Simulation summary

## bare (110) face of GaAs, O atom (in CH3O; bonded to C, and to Ga of the surface) of the adsorbed product of the step MeOH → OMe* + H* (MeOH dissociates at a bond to H), coverage 0.74 per nm²
HSE06 ΔSCF on r2SCAN+rVV10 geometries results
remark: not checked against measurements; the product may have lower forms
O 1s CLS (ref. O bonded to H and C in MeOH gas): -4.05 eV

## a-Al2O3 with OH coverage of 7.2 nm⁻², O atom (bonded to C and Hf, and to Al of the surface) of intact adsorbed Hf(OtBu)4, coverage 0.45 per nm²
PBEsol ΔSCF on r2SCAN+rVV10 geometries results
remark: not checked against measurements; one small patch, and a learned potential made the glass; the surface is metastable, as it has a lower form; partly dissociated, with a bond stretched by over 18%; a bond of the surface opens
core-level O 1s binding-energy shift (relative to O bonded to C and Hf in gaseous Hf(OtBu)4): 0.04 eV